Task: estimate the rev-vdW-DF2 result for a bilayer of α-In2Se3-type In2Te3 (fourfold side down) in AbBcA CbBaC stacking (stacking order: bottom → top, anions: uppercase) (remark: not checked against measurements; rough, as the gap is nearly or fully closed; a layer's own planes slip at some shifts, so it may keep its form only by symmetry; sensitive to the choice of valence shells).
Answer: relative energy with respect to AbBcA BaAcB stacking -4.45 meV per unit cell and van der Waals gap (distance between facing atomic planes) 3.107 Å